compound	system	theory	remark	initial-state oxygen 1s core-electron binding energy minus its mean value in the film without defects [eV]	defect-induced initial-state shift in the O 1s binding energy of the same atom [eV]
amorphous multicomponent oxide with In, Ga and Zn cations in a mole ratio of 1:3:2	O atom (neighbours Ga at 1.87 Å (which has 4 O), Zn at 1.89 Å (3 O), In at 2.08 Å (5 O); 3.74 Å from the defect) at an O vacancy holding one H (charge -1; as H on metal; the missing O was bonded to 2 In, 1 Ga and 1 Zn; nearest metals Ga at 2.1 Å, In at 2.2 Å, Zn at 2.2 Å, In at 2.4 Å and Zn at 3.2 Å)	r2SCAN meta-GGA	not checked against measurements; a learned potential made the glass; it may ionize in a larger cell; metals trap two of the electrons, and in HSE06 such forms are almost never as stable as charge +1; without the cell's charged background, about 0.2 eV higher per unit of positive charge; with the core hole its sign may differ	-0.34	-0.66
Ga-Zn-O in the amorphous phase (Ga:Zn at. ratio 2:1)	O atom (bonded to 3 Ga; 2.96 Å from the defect) at interstitial H (charge +1; as a hydroxyl; nearest metals Ga at 2.4 Å, Ga at 2.4 Å, Ga at 2.6 Å, Ga at 2.9 Å and Ga at 2.9 Å)	r2SCAN meta-GGA	not checked against measurements; a learned potential made the glass; includes a lasting rearrangement of the glass; without the cell's charged background, about 0.2 eV higher per unit of positive charge; with the core hole its sign may differ	0.45	-0.23
In-Zn-O in the amorphous phase (In:Zn at. ratio 1:5)	O atom (of a hydroxyl; neighbours Zn at 2.04 Å (which has 4 O), Zn at 2.05 Å (4 O), In at 2.14 Å (5 O); H at 0.979 Å; 0.98 Å from the defect) at interstitial H (charge +1; as a hydroxyl; nearest metals In at 2.5 Å, Zn at 2.5 Å, Zn at 2.6 Å, Zn at 2.8 Å and Zn at 2.8 Å)	r2SCAN meta-GGA	not checked against measurements; a learned potential made the glass; includes a lasting rearrangement of the glass; without the cell's charged background, about 0.2 eV higher per unit of positive charge; with the core hole its sign may differ	1.03	0.90
amorphous In-Ga-Zn oxide (In:Ga:Zn = 1:4:1)	O atom (neighbours Ga at 1.84 Å (which has 4 O), Ga at 1.89 Å (5 O), Ga at 2.22 Å (5 O); 3.43 Å from the defect) at an O vacancy (charge 0; the missing O was bonded to 3 Ga; nearest metals Ga at 1.5 Å, Ga at 1.6 Å, Ga at 2.6 Å, Ga at 3.5 Å and Zn at 3.5 Å)	r2SCAN meta-GGA	not checked against measurements; a learned potential made the glass; with the core hole its sign may differ	-0.45	-0.89